DFT results

- hexagonal Ti (space group P6₃/mmc), randomly placed P atoms on Ti sites, 12.0 defects per 100 lattice sites: PBEsol (remark: the lattice partly rebuilt itself on relaxing; a cell changed shape, which a film might not allow) typical nearest-neighbour P–P separation 3.41 Å, typical shortest P–Ti distance for each P atom 2.48 Å, typical nearest-neighbour Ti–Ti separation 2.64 Å
- cubic NiSi₂ (space group Fm3̄m), randomly placed P atoms on Si sites, Si-site fraction 18%, overall site fraction 12.1/100: PBEsol typical nearest-neighbour P–P separation 2.85 Å, typical shortest P–Ni distance for each P atom 2.32 Å, typical shortest P–Si distance for each P atom 2.69 Å, typical nearest-neighbour Ni–Ni separation 3.78 Å, typical shortest Ni–Si distance for each Ni atom 2.32 Å, typical nearest-neighbour Si–Si separation 2.66 Å